thorium gold aluminum silicide (ThAu2AlSi) (P4/nmm) by DFT-r2SCAN (remark: with spin-orbit coupling) -> energy above competing phases 48 meV/atom
ZGP (I-4), neutral zinc vacancy defect by DFT-r2SCAN -> change of the net moment by a vacancy 0.00 μB
radium hafnium nitride (Ra2Hf6N9) (P-31m) by DFT-r2SCAN -> magnetic moment 0.0 μB per atom
Al4As2CdS4 (C222) by r2SCAN+rVV10 -> formation energy -0.9 eV per atom